DFT results

| compound | system | theory | remark | C_Q(²H) [MHz] | EFG tensor asymmetry |
|---|---|---|---|---|---|
| a-InGaZnO (In:Ga:Zn = 1:3:6) | H atom (of a hydroxyl; nearest O at 0.997 and 1.56 Å; its O has Zn at 1.90 Å (which has 4 O), Zn at 2.21 Å (5 O), In at 2.30 Å (6 O)) at interstitial H (charge -1; as a hydroxyl; nearest metals Zn at 2.3 Å, Zn at 2.4 Å, Ga at 2.6 Å, Zn at 2.6 Å and In at 3.0 Å) | LAK on r2SCAN geometries | such values missed their lab check, which had only other elements; a learned potential made the glass; metals trap two of the electrons, and in HSE06 such forms are almost never as stable as charge +1; includes a lasting rearrangement of the glass | 0.188 | 0.07 |